Computed values

With r²SCAN with HSE06 band edges, we obtain for a V_Hf center in HfLi2O3 in No. 15 (at the chemical potential limit most favorable to the defect) an E_form at the VBM (q = +4) of 2.71 eV, an E_form at the VBM (q = +3) of 3.50 eV, an E_form at the VBM (q = +1) of 5.46 eV, an E_form at the VBM (q = 0) of 6.54 eV, an E_form at the VBM (q = -1) of 8.14 eV and an E_form at the VBM (q = -2) of 9.96 eV.

Calculations on a N_Se center in Zn2SrBaO2Se2 in No. 156 (1b position, (x, y, z) = (1/3, 2/3, 0.21), growth chemical potentials giving the defect its lowest E_form) with r²SCAN with HSE06 band edges yield an E_form at the VBM (q = +1) of 3.08 eV, an E_form at the VBM (q = 0) of 2.89 eV and an E_form at the VBM (q = -1) of 3.95 eV.

With r²SCAN with HSE06 band edges, we obtain for Li on Zn's site in Zn2Ti3O8 in P4332 (in the growth that favours it most) an E_form at the VBM (q = +2) of 0.43 eV and an E_form at the VBM (q = -1) of 2.84 eV.

With r²SCAN with HSE06 band edges, we obtain for a Cl_O center in Hf3Y4O12 in No. 2 (most favourable growth environment for this defect, position 2i, (x, y, z) = (0.48, 0.12, 0.41)) an E_form at the VBM (q = +1) of -2.25 eV and an E_form at the VBM (q = -1) of 7.58 eV.

With r²SCAN+rVV10 with HSE06 band edges, we obtain for a Mg_Dy center in DyNaSe2 in No. 166 (at the chemical potential limit most favorable to the defect) (remark: further charges may be stable) an E_form at the VBM (q = 0) of 0.81 eV and an E_form at the VBM (q = -1) of 1.11 eV.

Calculations on an O_i center in BeKPO4 in No. 33 (at the chemical potential limit most favorable to the defect) with r²SCAN with HSE06 band edges yield an E_form at the VBM (q = +1) of 2.09 eV, an E_form at the VBM (q = 0) of 3.44 eV, an E_form at the VBM (q = -1) of 6.81 eV and an E_form at the VBM (q = -2) of 11.24 eV.

With r²SCAN+rVV10 with HSE06 band edges, we obtain for a N_P center in In2SrP2 in No. 194 (at the chemical potential limit most favorable to the defect) an E_form at the VBM (q = 0) of 1.48 eV, an E_form at the VBM (q = -1) of 2.47 eV and an E_form at the VBM (q = -2) of 3.69 eV.

Calculations on a H_i center in TiHfO4 in No. 13 (at the chemical potential limit most favorable to the defect) with r²SCAN with HSE06 band edges yield an E_form at the VBM (q = +1) of -1.96 eV and an E_form at the VBM (q = -1) of 5.96 eV.

With r²SCAN with HSE06 band edges, we obtain for a Ge_Sn center in half-Heusler SnCoTa (at the chemical potential limit most favorable to the defect) an E_form at the VBM (q = 0) of 0.24 eV.

With r²SCAN with HSE06 band edges, we obtain for a Ru_C center in zinc-blende SiC (at the chemical potential limit most favorable to the defect) (remark: further charges may be stable) an E_form at the VBM (q = +3) of 4.80 eV, an E_form at the VBM (q = +2) of 4.45 eV, an E_form at the VBM (q = +1) of 5.21 eV, an E_form at the VBM (q = 0) of 5.97 eV and an E_form at the VBM (q = -1) of 8.72 eV.

With r²SCAN with HSE06 band edges, we obtain for a Sn_In center in In6PtGe2O9 in No. 225 (at the chemical potential limit most favorable to the defect) (remark: further charges may be stable) an E_form at the VBM (q = +1) of -1.38 eV.

Calculations on a C_P center in Be2Si2AsP3 in No. 5 (2b site (0, 0.23, 0.5), under growth conditions most favorable to the defect) with r²SCAN with HSE06 band edges yield an E_form at the VBM (q = 0) of 2.33 eV and an E_form at the VBM (q = -1) of 2.39 eV.